According to rev-vdW-DF2, TiF2 in Fm-3m (remark: open d shells are described poorly without a U) has a nearest-neighbor F-F distance of 2.573 Å and a d_min(F-Ti) of 2.229 Å.